First-principles data

the MgCu2-type BaPt$_{2}$(311) surface was studied in DFT (r2SCAN), where its surface energy equals 0.9 J/m².
Within DFT (r2SCAN), the Co2 Hf2 Zn1(210) surface [P4/mbm, #127] is found to have a surface energy of 2.0 J/m².